DFT results

formula & system & method & remark & result \\
\hline
an isolated pair of neutral Sn and Pb atoms & lowest electronic state found, relative to the separate atoms & scalar-relativistic r²SCAN & not checked against measurements; lacks spin-orbit coupling, which matters here & interaction energy (2 Å apart) 3.091 eV; interaction energy (2.2 Å apart) -0.105 eV; interaction energy (2.4 Å apart) -1.611 eV \\
isolated C⁰–S⁰ atom pair & pair energy minus the sum of the isolated-atom energies, lowest state found & scalar-relativistic LDA & not checked against measurements; the basis may hold a barely bound electron too tightly & interaction energy (0.15 Å apart) 3806.9 eV \\
isolated Ba⁰–W⁰ atom pair & pair energy minus the sum of the isolated-atom energies, lowest state found & scalar-relativistic r²SCAN & not checked against measurements & interaction energy (0.4 Å apart) 8688.4 eV; interaction energy (0.45 Å apart) 6010.8 eV; interaction energy (0.5 Å apart) 4308.0 eV; interaction energy (0.6 Å apart) 2370.1 eV; interaction energy (0.7 Å apart) 1359.8 eV; interaction energy (0.8 Å apart) 806.8 eV \\
isolated Ge⁰–Tc⁰ atom pair & pair energy minus the sum of the isolated-atom energies, lowest state found & scalar-relativistic MP2 & not checked against measurements & interaction energy (0.45 Å apart) 2907.6 eV; interaction energy (0.5 Å apart) 2125.0 eV; interaction energy (0.6 Å apart) 1111.5 eV; interaction energy (0.7 Å apart) 625.3 eV; interaction energy (0.8 Å apart) 376.1 eV; interaction energy (0.9 Å apart) 235.3 eV \\
isolated Rb⁰–Tc⁰ atom pair & pair energy minus the sum of the isolated-atom energies, lowest state found & scalar-relativistic PBE0 & not checked against measurements & interaction energy (2.4 Å apart) 0.296 eV; interaction energy (2.6 Å apart) -0.242 eV; interaction energy (2.8 Å apart) -0.591 eV \\
isolated Ne⁰–Os⁰ atom pair & pair energy minus the sum of the isolated-atom energies, lowest state found & scalar-relativistic PBE0 & not checked against measurements & interaction energy (0.6 Å apart) 604.9 eV; interaction energy (0.7 Å apart) 342.8 eV; interaction energy (0.8 Å apart) 205.1 eV \\
isolated K⁰–Bi⁰ atom pair & pair energy minus the sum of the isolated-atom energies, lowest state found & scalar-relativistic CCSD(T) & not checked against measurements; lacks spin-orbit coupling, which matters here & interaction energy (1.8 Å apart) 11.30 eV; interaction energy (2 Å apart) 5.768 eV; interaction energy (2.2 Å apart) 3.028 eV; interaction energy (2.4 Å apart) 1.412 eV; interaction energy (2.6 Å apart) 0.355 eV; interaction energy (2.8 Å apart) -0.348 eV \\
isolated Fe⁰–Y⁰ atom pair & pair energy minus the sum of the isolated-atom energies, lowest state found & scalar-relativistic CCSD(T) & not checked against measurements & interaction energy (0.25 Å apart) 10364.1 eV; interaction energy (0.3 Å apart) 6849.8 eV; interaction energy (0.7 Å apart) 530.9 eV; interaction energy (0.8 Å apart) 295.2 eV; interaction energy (0.9 Å apart) 168.7 eV; interaction energy (1 Å apart) 98.94 eV \\
isolated B⁰–Pd⁰ atom pair & pair energy minus the sum of the isolated-atom energies, lowest state found & scalar-relativistic CCSD(T) & not checked against measurements & interaction energy (0.4 Å apart) 901.1 eV; interaction energy (0.45 Å apart) 652.8 eV; interaction energy (0.5 Å apart) 485.6 eV; interaction energy (0.6 Å apart) 281.9 eV; interaction energy (0.8 Å apart) 92.55 eV; interaction energy (0.9 Å apart) 51.52 eV \\
isolated He⁰–Zr⁰ atom pair & pair energy minus the sum of the isolated-atom energies, lowest state found & scalar-relativistic MP2 & not checked against measurements & interaction energy (0.3 Å apart) 725.9 eV; interaction energy (0.35 Å apart) 523.7 eV; interaction energy (0.4 Å apart) 384.2 eV; interaction energy (0.45 Å apart) 284.5 eV; interaction energy (0.5 Å apart) 212.9 eV; interaction energy (0.6 Å apart) 123.5 eV \\
isolated Cu⁰–Pt⁰ atom pair & pair energy minus the sum of the isolated-atom energies, lowest state found & scalar-relativistic LDA & not checked against measurements; lacks spin-orbit coupling, which matters here & interaction energy (1.6 Å apart) 5.355 eV; interaction energy (1.8 Å apart) -0.860 eV; interaction energy (2 Å apart) -3.040 eV; interaction energy (2.2 Å apart) -3.522 eV \\
isolated F⁰–Cd⁰ atom pair & pair energy minus the sum of the isolated-atom energies, lowest state found & scalar-relativistic ωB97M-V & not checked against measurements & interaction energy (1.8 Å apart) -2.234 eV \\
isolated As⁰–Re⁰ atom pair & pair energy minus the sum of the isolated-atom energies, lowest state found & scalar-relativistic PBE0 & not checked against measurements; lacks spin-orbit coupling, which matters here & interaction energy (1 Å apart) 188.9 eV; interaction energy (1.1 Å apart) 119.5 eV; interaction energy (1.2 Å apart) 76.65 eV; interaction energy (1.3 Å apart) 48.78 eV; interaction energy (1.4 Å apart) 30.24 eV; interaction energy (1.5 Å apart) 17.55 eV \\
isolated F⁰–K⁰ atom pair & pair energy minus the sum of the isolated-atom energies, lowest state found & scalar-relativistic PBE0 & not checked against measurements & interaction energy (0.4 Å apart) 812.3 eV; interaction energy (0.45 Å apart) 614.2 eV; interaction energy (0.5 Å apart) 464.7 eV; interaction energy (0.6 Å apart) 257.8 eV; interaction energy (0.7 Å apart) 144.4 eV; interaction energy (0.8 Å apart) 83.47 eV \\
isolated He⁰–Lu⁰ atom pair & pair energy minus the sum of the isolated-atom energies, lowest state found & scalar-relativistic r²SCAN & not checked against measurements & interaction energy (0.35 Å apart) 649.1 eV; interaction energy (0.4 Å apart) 458.0 eV; interaction energy (0.45 Å apart) 330.4 eV; interaction energy (0.5 Å apart) 242.4 eV; interaction energy (0.6 Å apart) 136.6 eV; interaction energy (0.7 Å apart) 81.94 eV \\
isolated Mn⁰–Sr⁰ atom pair & pair energy minus the sum of the isolated-atom energies, lowest state found & scalar-relativistic CCSD(T) & not checked against measurements; less sure, as one determinant describes the pair poorly & interaction energy (1.8 Å apart) 5.466 eV; interaction energy (2 Å apart) 3.738 eV; interaction energy (2.2 Å apart) 2.953 eV; interaction energy (2.4 Å apart) 2.169 eV; interaction energy (2.6 Å apart) 1.596 eV \\